First-principles data

compound & symmetry & method & result & experiment \\
\hline
stannous telluride (SnTe) & P2₁3 & r²SCAN+rVV10 & volumetric mass density 6.23 g/cm3; E_hull (compound itself excluded from the hull) 36 meV/atom; cohesive energy per atom 3.23 eV atom⁻¹ & SnTe (Fm-3m): cohesive energy 568 kJ/mol (heats of formation); SnTe (NaCl type, Fm-3m): density 6.43 g/cm³ \\
TiBeN₂ & Pnma & r2SCAN & volumetric mass density 3.94 g/cm3; E_hull (compound itself excluded from the hull) 72 meV/atom; cohesive energy per atom 5.95 eV atom⁻¹ & - \\
nickel(IV) oxide (NiO₂) & Pnma & r²SCAN+rVV10 & volumetric mass density 5.48 g/cm3; cohesive energy per atom 4.45 eV atom⁻¹ & - \\
GeSbTe₃ & R-3 & r²SCAN+rVV10 & volumetric mass density 5.86 g/cm3; E_hull (compound itself excluded from the hull) -15 meV/atom; cohesive energy per atom 2.98 eV atom⁻¹ & - \\
CaBa₂H₆ & Fm-3m & r2SCAN & volumetric mass density 3.48 g/cm3; E_hull (compound itself excluded from the hull) 191 meV/atom; cohesive energy per atom 2.70 eV atom⁻¹ & - \\
Y₂Ca₆O₉ & P-31m & r2SCAN & volumetric mass density 3.78 g/cm3; E_hull (compound itself excluded from the hull) 62 meV/atom; cohesive energy per atom 6.07 eV atom⁻¹ & - \\
LiNbO3-type zinc metagermanate & R3c & r2SCAN & volumetric mass density 6.52 g/cm3; E_hull (compound itself excluded from the hull) 81 meV/atom; cohesive energy per atom 4.47 eV atom⁻¹ & - \\
CaSiAs₂ & I-42d & r2SCAN & volumetric mass density 3.75 g/cm3; E_hull (compound itself excluded from the hull) 74 meV/atom; cohesive energy per atom 3.81 eV atom⁻¹ & - \\
V₃Ta₂B₁₂ & C2/m & r2SCAN & volumetric mass density 7.74 g/cm3; E_hull (compound itself excluded from the hull) 68 meV/atom; cohesive energy per atom 6.76 eV atom⁻¹; total DOS at the Fermi energy 0.32 per eV per atom & - \\
CrCo2Pd4 & C2/m & r2SCAN & volumetric mass density 10.09 g/cm3; E_hull (compound itself excluded from the hull) 90 meV/atom; cohesive energy per atom 4.20 eV atom⁻¹; total DOS at the Fermi energy 0.79 per eV per atom & - \\
Zr₂Hf₂YCsN₆ & P-3m1 & PBEsol & volumetric mass density 8.55 g/cm3; E_hull (compound itself excluded from the hull) 45 meV/atom; total DOS at the Fermi energy 0.20 per eV per atom & - \\
double perovskite InSr₂SbO₆ & - & r2SCAN & volumetric mass density 6.30 g/cm3; E_hull (compound itself excluded from the hull) -45 meV/atom; cohesive energy per atom 4.98 eV atom⁻¹ & InSr2SbO6 (cubic, Fm-3m): density 6.34 g/cm³ \\
CuNaI₂ & P3m1 & r2SCAN & volumetric mass density 4.60 g/cm3; E_hull (compound itself excluded from the hull) 83 meV/atom; cohesive energy per atom 2.64 eV atom⁻¹ & - \\
RbTaTeO6 & P2/c & r2SCAN & volumetric mass density 5.98 g/cm3; E_hull (compound itself excluded from the hull) -82 meV/atom; cohesive energy per atom 5.26 eV atom⁻¹ & - \\
Co₂TbAs₂ & I4/mmm & r2SCAN & volumetric mass density 9.03 g/cm3; E_hull (compound itself excluded from the hull) 87 meV/atom; total DOS at the Fermi energy 0.33 per eV per atom & - \\
Mg₃AgTe₄ & P-43m & r2SCAN & volumetric mass density 4.30 g/cm3; E_hull (compound itself excluded from the hull) 104 meV/atom; cohesive energy per atom 2.85 eV atom⁻¹; total DOS at the Fermi energy 1.00 per eV per atom & - \\
ordered Hf₀.₅Zr₀.₅O₂ & P2₁ & r2SCAN & volumetric mass density 7.92 g/cm3; E_hull (compound itself excluded from the hull) 0 meV/atom; cohesive energy per atom 7.67 eV atom⁻¹ & - \\
Ti₇AlN₈ & Fm-3m & r2SCAN & volumetric mass density 5.26 g/cm3; E_hull (compound itself excluded from the hull) 72 meV/atom; cohesive energy per atom 6.50 eV atom⁻¹; total DOS at the Fermi energy 0.42 per eV per atom & - \\
AlRe₅WV₃ & I4/mmm & LDA & volumetric mass density 15.68 g/cm3; E_hull (compound itself excluded from the hull) 26 meV/atom; total DOS at the Fermi energy 0.45 per eV per atom & - \\
Al₂Te₅ & C2/c & r²SCAN+rVV10 & volumetric mass density 4.79 g/cm3; E_hull (compound itself excluded from the hull) 17 meV/atom; cohesive energy per atom 3.23 eV atom⁻¹ & - \\
ordered Mg₀.₅Zn₀.₅Te & I-42d & r2SCAN & volumetric mass density 4.60 g/cm3; E_hull (compound itself excluded from the hull) 14 meV/atom; cohesive energy per atom 2.73 eV atom⁻¹ & - \\
ordered Zr₀.₅Ti₀.₅Se₂ & P2/m & vdW-DF3-opt2 & volumetric mass density 5.47 g/cm3; E_hull (compound itself excluded from the hull) 19 meV/atom; total DOS at the Fermi energy 0.20 per eV per atom & - \\
Mg4Ta6Mo6Ge2C9 & C2/m & r²SCAN-L & volumetric mass density 9.08 g/cm3 & - \\
Pd₂HoSi & Pnma & r2SCAN & volumetric mass density 9.76 g/cm3; E_hull (compound itself excluded from the hull) -6 meV/atom; total DOS at the Fermi energy 0.33 per eV per atom & - \\